DFT results

bare NiAl(110), C atom (in C2H6Ga; bonded to 3 H and Ga; one of 2 alike) of reacted GaMe3 (split into C2H6Ga (on Ni) and CH3 (on Al and Ni)), coverage 1.08 per nm²; PBEsol ΔSCF on r²SCAN+rVV10 geometries (remark: not checked against measurements; other products may be lower); C 1s core-level shift (CLS) referenced to C with 3 H and one Ga as bonded neighbors in the free TMGa molecule, corrected by adding the work function of the adsorbate-free surface: -1.47 eV
α-cristobalite SiO2(101) with 4.9 single silanols per nm², C atom (in a molecule with no bond to the surface; bonded to 3 H and C; one of 2 alike) of intact adsorbed acetone, coverage 0.61 per nm²; HSE06 ΔSCF on r²SCAN+rVV10 geometries (remark: not checked against measurements); core-level C 1s binding-energy shift (relative to C bonded to 3 H and C in gaseous acetone): 0.04 eV
p(2×2)-O/Ir(111) (0.25 ML, fcc hollow), C atom (bonded to 2 H and 2 C; one of 2 alike) of intact adsorbed (1,3-cyclohexadiene)(methylcyclopentadienyl)iridium, coverage 0.98 × 10¹⁴ cm⁻²; r²SCAN ΔSCF on r²SCAN+rVV10 geometries (remark: not checked against measurements; the hole is probably overscreened in this small cell); core-level C 1s binding-energy shift (relative to C bonded to 2 H and 2 C in gaseous Ir(MeCp)(chd), after adding the adsorbate-free surface's work function): 0.31 eV; final-state (screening) part of the C 1s shift (relative to C bonded to 2 H and 2 C in gaseous Ir(MeCp)(chd), after adding the adsorbate-free surface's work function): -1.53 eV
Ru(0001), with a quarter layer of O in hcp hollows (2×2), C atom (in C3H7ClSi; bonded to 2 H, C and Si) of reacted Si(nPr)Cl3 (split into C3H7ClSi (on O and Ru) and 2 × Cl (on Ru)), coverage 0.99 per nm²; RPBE ΔSCF on r²SCAN+rVV10 geometries (remark: not checked against measurements; other products may be lower); core-level C 1s binding-energy shift (relative to C bonded to 2 H, C and Si in gaseous Si(nPr)Cl3, after adding the adsorbate-free surface's work function): -1.78 eV
bare Mo(110) slab, C atom (in C5H13O2Si; bonded to 3 H and C) of reacted Si(nPr)(OMe)3 (split into C5H13O2Si (on Mo) and CH3O (on Mo)), coverage 0.65 × 10¹⁴ cm⁻²; RPBE ΔSCF on r²SCAN+rVV10 geometries (remark: not checked against measurements; other products may be lower); core-level C 1s binding-energy shift (relative to C bonded to 3 H and C in gaseous Si(nPr)(OMe)3, after adding the adsorbate-free surface's work function): -1.03 eV
hydroxylated monoclinic HfO2(-111) surface (2.3 terminal OH/nm², 2.3 bridging OH/nm²), C atom (in C2F3O2; bonded to 3 F and C) of reacted CF3COOH (split into C2F3O2 (on Hf) and H (on O)), coverage 0.76 × 10¹⁴ cm⁻²; PBEsol ΔSCF on r²SCAN+rVV10 geometries (remark: not checked against measurements; other products may be lower); ΔE_B(C 1s) relative to C coordinated by 3 F and one C in CF3COOH gas: -1.47 eV
pristine surface of amorphous InGaZnO4, C atom (in C2H6Al; bonded to 3 H and Al) of reacted AlMe3 (split into C2H6Al (on O and Zn) and CH3 (on In)), coverage 0.86 × 10¹⁴ cm⁻²; HSE06 ΔSCF on r²SCAN+rVV10 geometries (remark: not checked against measurements; one small patch, and a learned potential made the glass; other products may be lower); ΔE_B(C 1s) relative to gaseous Me3Al (reference C bound to 3 H and Al): -0.33 eV
Si(100)-(2×1) slab with one NH2 at the same end of every dimer in a row and one H at the opposite end, C atom (in C9H24HfN3; bonded to 2 H, N and C; one of 3 alike) of the adsorbed product of the step N-H* + Hf(NEtMe)4 → N-Hf(NEtMe)3* + HNEtMe, coverage 0.85 × 10¹⁴ cm⁻²; HSE06 ΔSCF on r²SCAN+rVV10 geometries (remark: not checked against measurements; the product may have lower forms); C 1s BE shift from C with 2 H, N and C as bonded neighbors in TEMAH vapor: -1.33 eV
amorphous Al2O3 with a surface OH density of 7.2 nm⁻², C atom (bonded to 3 H and N; one of 4 alike) of intact adsorbed SiMe2(NMe2)2, coverage 0.90 × 10¹⁴ cm⁻²; PBEsol ΔSCF on r²SCAN+rVV10 geometries (remark: not checked against measurements; one small patch, and a learned potential made the glass; the surface is metastable, as it has a lower form); C 1s binding energy shift relative to C bonded to 3 H and one N in gas-phase SiMe2(NMe2)2: 0.15 eV
clean C54 TiSi2(001) surface, C atom (bonded to 3 H and In; one of 2 alike) of intact adsorbed InMe3, coverage 0.64 × 10¹⁴ cm⁻²; r²SCAN ΔSCF on r²SCAN+rVV10 geometries (remark: not checked against measurements; the thin slab distorts; the surface is metastable, as it has a lower form; at best metastable, as a reacted form is lower); C 1s core-level shift (CLS) referenced to C with 3 H and one In as bonded neighbors in the free TMIn molecule, corrected by adding the work function of the adsorbate-free surface: -2.13 eV; initial-state part of the C 1s shift (relative to C bonded to 3 H and In in gaseous InMe3, after adding the adsorbate-free surface's work function): -0.04 eV; final-state (screening) part of the C 1s shift (relative to C bonded to 3 H and In in gaseous InMe3, after adding the adsorbate-free surface's work function): -2.09 eV
SiO2/4H-SiC stack with (0001) and (000-1) interfaces (model 2), C atom (bonded to 1 H at 1.09 Å and 3 Si at 1.86 to 1.87 Å; 0.8 Å into the 4H-SiC from the interface at the C face (000-1) of 4H-SiC) in a stack; HSE06 ΔSCF (remark: atoms' shifts narrowly missed their lab check; one small model of the interface); C 1s chemical shift from the average binding energy in the bulk-like region of the 4H-SiC: 0.24 eV
4H-silicon carbide, As–B complex (AsSi–BC), 4H polytype, charge 0, on the C site with 4 Si at 1.89 Å and the Si site with 4 C at 1.89 to 1.90 Å, atom: C with 3 Si at 1.88 to 1.90 Å and 1 As at 1.94 Å, 1.9 Å from the defect; HSE06 ΔSCF on r²SCAN geometries (remark: such values missed their lab check); C 1s core-level shift relative to the same site in the perfect crystal: 0.53 eV; C 1s core-level binding energy shift relative to the average over C sites in the perfect crystal: 0.56 eV
bare, unpassivated NiSi(010) (space group No. 62, Pnma setting, b shortest), C atom (bonded to 2 H, C and Al; one of 2 alike) of intact adsorbed AlEt3, coverage 0.89 × 10¹⁴ cm⁻²; RPBE ΔSCF on r²SCAN+rVV10 geometries (remark: not checked against measurements; the thin slab distorts; the surface is metastable, as it has a lower form; at best metastable, as a reacted form is lower); core-level C 1s binding-energy shift (relative to C bonded to 2 H, C and Al in gaseous AlEt3, after adding the adsorbate-free surface's work function): -1.67 eV
Si0.5Ge0.5(100)-(2×1) with the dangling bond of every dimer atom saturated by one H, C atom (in C7H7O; bonded to 3 C) of reacted benzaldehyde (turned into C7H7O (with H from the slab, on Si)), coverage 0.82 × 10¹⁴ cm⁻²; PBEsol ΔSCF on r²SCAN+rVV10 geometries (remark: not checked against measurements; one random arrangement of the alloy; other products may be lower); core-level C 1s binding-energy shift (relative to C bonded to 3 C in gaseous benzaldehyde): -1.42 eV
bare W(110) slab, C atom (bonded to H and 2 C, and to 2 W of the surface; one of 2 alike) of intact adsorbed thiophene, coverage 0.88 × 10¹⁴ cm⁻²; RPBE ΔSCF on r²SCAN+rVV10 geometries (remark: not checked against measurements; at best metastable, as a reacted form is lower); core-level C 1s binding-energy shift (relative to C bonded to H and 2 C in gaseous thiophene, after adding the adsorbate-free surface's work function): -1.26 eV
β-Si3N4(0001) slab terminated by 6.0 NH2 and 6.0 NH per square nanometer of surface, C atom (in C6H18HfN3; bonded to 3 H and C; one of 2 alike) of the adsorbed product of the step N-Hf(NEtMe)3* + NH3 → N-Hf(NH2)(NEtMe)2* + HNEtMe (earlier: Hf(NEtMe)4 binds at N-H and loses NEtMe as HNEtMe), coverage 0.67 × 10¹⁴ cm⁻²; r²SCAN ΔSCF on r²SCAN+rVV10 geometries (remark: not checked against measurements; the product may have lower forms); BE(C 1s) − BE(C 1s of C bonded to 3 H and one C in Hf(NEtMe)4 gas): -1.60 eV; initial-state part of the C 1s shift (relative to C bonded to 3 H and C in gaseous Hf(NEtMe)4): -0.75 eV; final-state (screening) part of the C 1s shift (relative to C bonded to 3 H and C in gaseous Hf(NEtMe)4): -0.85 eV